DFT results

With r2SCAN with semicore states, we obtain for an O atom (bonded to 1 In and 2 Ga at 1.82 to 2.17 Å) in amorphous phase of InGaZnO$_4$ (270 K/ps quench) (sample 6, generated by quenching, no defect introduced) (remark: such values missed their lab check; a learned potential made the glass) a ¹⁷O C_Q of 4.81 MHz.